Calculated properties

compound; symmetry; case; theory; remark; net moment [μB per atom]
Mo4GaSe8; F-43m; +1.6% biaxial strain in the (001) plane; DFT (PBEsol); doubtful: the smearing may have much effect on the result; 0.06